Simulation summary

Crystal & Symmetry & Case & Functional & Remark & Equilibrium E_a for Hf-vacancy-assisted diffusion from the ground-state site, Hf-rich [eV] & Equilibrium activation energy for diffusion by the Hf vacancy mechanism, relative to its most stable site (B-rich limit) [eV] \\
\hline
hafnium diboride & P6/mmm & dissolved Ti, rich limits set by the pure elements or spontaneous vacancies, ignoring other compounds & r2SCAN meta-GGA & this method missed its lab check; may not be converged with the cell's size; this route is in doubt & 10.92 & 7.71 \\